DFT results

At the mBEEF level, Ag2Cu3Ru4 [Imm2] (remark: doubtful: it includes the strain energy of another functional's geometry) shows a heat of formation of 0.41 eV atom⁻¹.
At the LDA level, Zr3S4Te2 [P-3m1] (remark: doubtful: it includes the strain energy of another functional's geometry) shows a heat of formation of -1.41 eV atom⁻¹.
At the GGA-PBEsol level, ZnHg2S2Se [Cmc21] shows a heat of formation of -0.36 eV atom⁻¹.
At the HSE06 level, TiV4Mo [Cmmm] shows a heat of formation of -0.03 eV atom⁻¹.
According to WC, ZnMgGeO4 [Cm] (remark: doubtful: it includes the strain energy of another functional's geometry) has a heat of formation of -1.89 eV atom⁻¹.
According to r²SCAN, Al2Co2RuFeTi2 [P-4m2] has a heat of formation of -0.61 eV atom⁻¹.
At the HSE06 level, Si2CAs4 [Aea2] shows a heat of formation of 0.49 eV atom⁻¹.
At the MACE-MPA-0 (machine-learned potential) level, CePd2Zn3 [P6/mmm] shows a heat of formation of -0.58 eV atom⁻¹.